According to WC, HfNbGe2 (Imm2) has a density of states within about 0.2 eV of the Fermi level of 0.889 states/eV per atom and a mean Fermi velocity of 2.408 10⁵ m/s.

According to DFT-r2SCAN, intermetallic Nb<sub>2</sub>Mo<sub>4</sub>RhPt (Pmmm, No. 47) has a density of states within about 0.2 eV of the Fermi level of 1.238 states/eV per atom.

At the DFT-PBEsol level, intermetallic AgAuIn<sub>4</sub> (P4/mmm, No. 123) (fixed NiAuIn<sub>4</sub> cell) shows a density of states within about 0.2 eV of the Fermi level of 0.309 states/eV per atom, a Drude plasma energy (mean over directions) of 7.861 eV, a Drude plasma energy (in the basal plane) of 7.823 eV, a Drude plasma energy (along c) of 7.935 eV, a resistivity times mean free path, ρλ (mean over directions) of 10.42 10⁻¹⁶ Ω m² and a resistivity times mean free path, ρλ (in the basal plane) of 10.67 10⁻¹⁶ Ω m².

According to optB88-vdW, Pt<sub>2</sub>S<sub>2</sub>Se<sub>4</sub>Ti (P3m1, No. 156) has a density of states within about 0.2 eV of the Fermi level of 0.258 states/eV per atom.

According to DFT-PBEsol, intermetallic Ta<sub>5</sub>Mo<sub>3</sub> (Cmmm, No. 65) has a density of states within about 0.2 eV of the Fermi level of 0.846 states/eV per atom, a shear modulus (Hill average) of 76.42 GPa, a Young's modulus (Hill average) of 206.6 GPa, a Poisson's ratio (Hill average) of 0.351, a longitudinal speed of sound in a polycrystal of 4.739 km/s and a transverse speed of sound in a polycrystal of 2.268 km/s.

According to HSEsol+SOC, intermetallic Rh<sub>3</sub>CuAl<sub>2</sub> (P4/mmm, No. 123) has a density of states within about 0.2 eV of the Fermi level of 0.307 states/eV per atom.

At the SCAN+rVV10 level, Y3CuZn3Si2 (P-62m) shows a density of states within about 0.2 eV of the Fermi level of 0.252 states/eV per atom.

At the DFT-r2SCAN level, GeSc<sub>2</sub>Te (P6<sub>3</sub>/mmc, No. 194) (uniaxial [11-20] strain of +3.6%) shows a density of states within about 0.2 eV of the Fermi level of 0.155 states/eV per atom, an energy relative to the unstrained cell of 9.256 meV/atom and a uniaxial stress, positive in tension of 3.523 GPa.